Calculated properties

Crystal & Symmetry & System & Theory & Density of states within about 0.2 eV of the Fermi energy [states/eV per atom] \\
\hline
AuLi & P213, #198 & on the lattice of AuZn & HSE06 & 0.214 \\